{"formula": "hafnium zirconate (HfZrO4)", "sg": "Pc, no. 7", "case": "Al–H complex (Al_Zr–H_i), polar orthorhombic phase, Hf and Zr in alternate (001) planes, charge -1, spin 1/2, about C1 symmetry, nucleus: Zr with 7 O at 2.06 to 2.28 Å, 3.47 Å from the atom with the most spin", "xc": "hybrid DFT (HSE06)", "remark": "not checked against measurements; this charge is never the stable one", "e²qQ/h (⁹¹Zr) [MHz]": -17.7, "nuclear quadrupole coupling asymmetry η": 0.82}
{"formula": "monoclinic ZrO2", "sg": "P21/c", "case": "Cl on O's site next to interstitial F, charge +1, spin 1/2, on the O site with 3 Zr at a mean 2.09 Å, about C1 symmetry, nucleus: Zr with 7 O at 2.04 to 2.36 Å and 1 Cl at 2.92 Å, 2.18 Å from the atom with the most spin", "xc": "DD-PBE0 on HSE06 geometries", "remark": "this charge is never the stable one", "e²qQ/h (⁹¹Zr) [MHz]": 25.4, "spin-up minus spin-down electron count in the atom's Voronoi cell [electrons]": -0.013}
{"formula": "wurtzite aluminium nitride", "case": "Zn–Zr complex (ZnAl–ZrAl), charge +1, spin 1/2, about Cs symmetry, nucleus: Zr with 5 N at 2.03 to 2.93 Å, part of the defect, 4.98 Å from the atom with the most spin", "xc": "PBEsol on HSE06 geometries", "e²qQ/h (⁹¹Zr) [MHz]": -15.4, "spin-up minus spin-down electron count in the atom's Voronoi cell [electrons]": 0.006}
{"formula": "monoclinic HfO2", "sg": "P21/c", "case": "Sr on Hf's site next to Zr on Hf's site, charge -1, spin 1/2, about C1 symmetry, nucleus: Zr with 7 O at 1.94 to 2.29 Å, part of the defect, 3.84 Å from the atom with the most spin", "xc": "r2SCAN on HSE06 geometries", "e²qQ/h (⁹¹Zr) [MHz]": 35.8, "spin-up minus spin-down electron count in the atom's Voronoi cell [electrons]": 0.000}
{"formula": "zircon-type ZrSiO4", "case": "F–P complex (FO–PSi), charge -1, spin 1/2, about C1 symmetry, nucleus: Zr with 1 F at 2.10 Å and 7 O at 2.17 to 2.33 Å, 3.47 Å from the atom with the most spin", "xc": "DD-PBE0 on HSE06 geometries", "remark": "not checked against measurements; this charge is never the stable one", "e²qQ/h (⁹¹Zr) [MHz]": -33.2}